Calculated properties

crystal; case; functional; minimum Mg-Al distance from the solute [Å]; net atomic charge of the Mg solute (Bader) [e]; magnesium solute atomic volume from Voronoi analysis [Å^3]
Mg at the Σ11 (332)[1-10] symmetric tilt grain boundary in fcc Al; most stable site, one solute atom per 1.12 nm²; r2SCAN; 2.85; 1.53; 19.1